DFT results

amorphous In-Ga-O with In:Ga = 2:1, In atom (bonded to 6 O; to 5 O without the defect; 3.85 Å from the defect) at interstitial H (charge -1; as H on metal; nearest metals Ga at 1.6 Å, In at 2.5 Å, In at 2.8 Å, In at 3.0 Å and Ga at 3.2 Å) | DFT-r2SCAN (remark: not checked against measurements; a learned potential made the glass; usually not the lowest form at this charge; without the cell's charged background, about 0.2 eV higher per unit of positive charge; with the core hole its sign may differ) | initial-state In 1s core-level binding energy shift relative to the In average in the defect-free film: -0.17 eV | initial-state In 1s core-level shift (CLS) from the same atom's binding energy in the pristine structure: -0.14 eV
amorphous In-Ga oxide (In:Ga = 3:1), In atom (bonded to 5 O; 3.41 Å from the defect) at interstitial H (charge -1; as a hydroxyl; nearest metals Ga at 2.3 Å, In at 2.4 Å, Ga at 2.6 Å, In at 2.6 Å and In at 3.4 Å) | DFT-r2SCAN (remark: not checked against measurements; a learned potential made the glass; it may ionize in a larger cell; metals trap two of the electrons, and in HSE06 such forms are almost never as stable as charge +1; without the cell's charged background, about 0.2 eV higher per unit of positive charge; with the core hole its sign may differ) | initial-state In 1s core-level binding energy shift relative to the In average in the defect-free film: -0.03 eV | initial-state In 1s core-level shift (CLS) from the same atom's binding energy in the pristine structure: -0.28 eV
amorphous indium gallium zinc oxide with an atomic ratio of In:Ga:Zn = 10:1:1, In atom (bonded to 5 O; 3.03 Å from the defect) at an O vacancy holding two H (charge 0; as two H on metals; the missing O was bonded to 3 In and 1 Ga; nearest metals Ga at 1.8 Å, In at 2.3 Å, In at 2.4 Å, In at 2.5 Å and In at 3.6 Å) | DFT-r2SCAN (remark: not checked against measurements; a learned potential made the glass; includes a lasting rearrangement of the glass; with the core hole its sign may differ) | initial-state In 1s core-level binding energy shift relative to the In average in the defect-free film: -0.43 eV | initial-state In 1s core-level shift (CLS) from the same atom's binding energy in the pristine structure: -0.11 eV